Computed values

GaAl2N3 in P3m1, -0.75% biaxial strain in the (10-10) plane | PET-OMat-S (machine-learned potential) | total energy per atom referenced to zero strain 1.619 meV/atom | direction-averaged in-plane stress σip (positive for tension) -3.103 GPa
monoclinic ordered Sn0.25Ge0.125Si0.625 in Pm, (100) in-plane biaxial strain of +4.5% | DFT (LDA) | total energy per atom referenced to zero strain 41.78 meV/atom | direction-averaged in-plane stress σip (positive for tension) 6.041 GPa
NaHS in P21/m, +5.4% shear strain between [001] and [010] | DFT (LDA) | total energy per atom referenced to zero strain 1.332 meV/atom | shear stress 0.507 GPa
α-trisilicon tetranitride, biaxially strained by +1% in the (0001) plane, cell otherwise fixed | PET-OMat-S (machine-learned potential) | total energy per atom referenced to zero strain 3.294 meV/atom | direction-averaged in-plane stress σip (positive for tension) 5.003 GPa
orthorhombic Fe3CoB4 in Imm2, +1% strain along [100], no Poisson relaxation | MACE-MPA-0 (machine-learned potential) | total energy per atom referenced to zero strain 0.893 meV/atom | applied uniaxial stress (σ > 0 for tension) 3.662 GPa
orthorhombic ditantalum pentoxide (Ta2O5) in Pmmn, +2.25% strain along [010], no Poisson relaxation | PET-OMAD-S (machine-learned potential) (remark: doubtful) | total energy per atom referenced to zero strain 7.789 meV/atom | applied uniaxial stress (σ > 0 for tension) 7.870 GPa
WSeTe, two-dimensional structure, under an in-plane biaxial strain of +0.5% | DFT-PBEsol | total energy per atom referenced to zero strain 0.565 meV/atom | mean in-plane 2D stress (positive = tensile) 0.649 N/m
monoclinic SnGeGaSb3Te8 in Pm, ε_[010] = -1.2%, uniaxial | PBE+D3(BJ) (remark: doubtful) | total energy per atom referenced to zero strain 0.643 meV/atom
trigonal CSi3 in P3m1, (0001) in-plane biaxial strain of -0.5% | Tersoff (force field) | total energy per atom referenced to zero strain 0.383 meV/atom | direction-averaged in-plane stress σip (positive for tension) -0.852 GPa
PbFCl in P63/mmc, +1% uniaxial strain along [0001] | PET-MAD-S 1.6 (machine-learned potential) | total energy per atom referenced to zero strain 0.243 meV/atom | applied uniaxial stress (σ > 0 for tension) 0.364 GPa
Zn2SeS in P3m1, -2% uniaxial strain along [11-20] | r2SCAN+D3(BJ)-ATM | total energy per atom referenced to zero strain 2.384 meV/atom | applied uniaxial stress (σ > 0 for tension) -1.841 GPa
V2CO in R-3m, -1% biaxial strain in the (0001) plane | MACE-MPA-0 (machine-learned potential) | total energy per atom referenced to zero strain 2.084 meV/atom | direction-averaged in-plane stress σip (positive for tension) -3.162 GPa